First-principles data

r2SCAN+rVV10 predicts that an atomically thin sheet of MnTe$_2$S$_6$ [C2/m, no. 12] (1 monolayer) has a CBM depth below vacuum of 5.59 eV. r2SCAN+rVV10 gives the (11$\bar{2}$0) facet of LaScNi$_2$Si$_2$ [P$\bar{3}$m1, no. 164] (film 4.1 angstroms in thickness) a DOS near E$_F$ (about ±0.2 eV) of 0.783 states/eV per atom. AM05 predicts that a neutral In vacancy (site 2 of 2) in In3Ga2N5 [Imm2] (30-atom cell, from the pure elements) (remark: doubtful: it includes the strain energy of another functional's geometry) has an E$_f$ of 6.14 eV. r2SCAN predicts that the (001) facet of Y$_3$Sc$_2$ [C2/c, no. 15] (film 8.3 angstroms in thickness) has a surface energy of 1.27 J m⁻². r2SCAN gives the $\mathrm{Sc_{Zr}}$ defect in Ba$_3$Zr$_2$PbO$_9$ [P$\bar{3}$m1, no. 164] (1 out of 6) a total magnetic moment per cell of 1 μ_B and a maximum atom-resolved spin moment of 0.075 μ_B. r2SCAN predicts that the (001) facet of AuBiAs [P2$_1$3, no. 198] (film 6.6 angstroms in thickness) has a CBM depth below vacuum of 4.47 eV. OFR2 predicts that a neutral Cu interstitial in RbK5As2 [P3m1] (24-atom cell, from the pure elements) (remark: doubtful: it includes the strain energy of another functional's geometry) has an E$_f$ of 1.46 eV. PBEsol gives HfZr$_2$NbZn$_8$ [Cm, no. 8] a DOS near E$_F$ (about ±0.4 eV) of 0.895 states/eV per atom. r2SCAN gives Mg3MoO6 [R-3] a theoretical widest DOS gap near the Fermi level E$_F$ of 2.808 eV and a theoretical HOMO-LUMO gap of 2.808 eV. OFR2 gives Ag$_2$BiO$_3$ [Pnn2, no. 34] (remark: doubtful: it includes the strain energy of another functional's geometry) a formation energy from the elements of -0.62 eV atom⁻¹. HSE06 gives the (001) facet of IrB$_2$ [Pmmn, no. 59] (film 8.0 angstroms in thickness) a DOS near E$_F$ (about ±0.2 eV) of 0.261 states/eV per atom. HSE06 predicts that InGa$_5$AlAs$_7$ [R3m, no. 160] has a theoretical widest DOS gap near the Fermi level E$_F$ of 1.036 eV and a theoretical HOMO-LUMO gap of 1.036 eV. BEEF-vdW gives a neutral Ge-on-Sn antisite (site 1 of 3) in Ba2Au3Sn4Ge [P-4m2] (30-atom cell) a DOS near E$_F$ (about ±0.4 eV) of 0.392 states/eV per atom. SCAN+rVV10 gives the (001) facet of YIrO$_4$ [P2$_1$/c, no. 14] (film 10.8 angstroms in thickness) a DOS near E$_F$ (about ±0.2 eV) of 0.567 states/eV per atom. r2SCAN predicts that Ga$_3$B$_{15}$P$_{16}$O$_2$ [Cm, no. 8] (middle dopant–dopant configuration) has a DOS near E$_F$ (about ±0.4 eV) of 0.014 states/eV per atom. PET-OMAD-S (machine-learned potential) gives TaNbIn [I4mm, no. 107] (remark: without LO-TO splitting) a maximum zone-center phonon frequency (no LO-TO splitting) of 192 cm^-1. HSE06 gives Ca substituting for Ir in NbIr [P4/mmm] (1 in 16) a substitution energy of 3.66 eV. r2SCAN predicts that the $\mathrm{B_{i}}^{0}$ defect in RuPtO$_4$ [P2$_1$/c, no. 14] (24-site supercell) has a largest host-atom relaxation distance of 0.441 Å. r2SCAN predicts that a neutral Bi vacancy in SrAuBiSe3 [P21/m] (24-atom cell, from the pure elements) (remark: doubtful: it includes the strain energy of another functional's geometry) has an E$_f$ of 2.38 eV. r2SCAN predicts that Y$_4$BiTe$_3$ [Cmmm, no. 65] has a theoretical bandgap energy of 0.00 eV. vdW-DF-C09 gives the $\mathrm{O_{i}}^{0}$ defect in MnNi$_6$Zn [P$\bar{6}$m2, no. 187] (supercell size: 24 atoms, reference: pure elements) (remark: doubtful: it includes the strain energy of another functional's geometry) an E$_f$ of -0.44 eV. HSE06 predicts that the (111) surface of Ca6Mg2N [Fm-3m] (17.7 Å film) has a theoretical bandgap energy of 0.00 eV. CHGNet 0.3.0 (machine-learned potential) predicts that the (100) facet of V$_2$O$_3$ [C2/m, no. 12] (film 9.9 angstroms in thickness) has a surface energy of 0.74 J m⁻². HSE06 predicts that the (001) facet of ScWN$_3$ [P2$_1$/m, no. 11] (film 7.5 angstroms in thickness) has a surface energy of 1.03 J m⁻².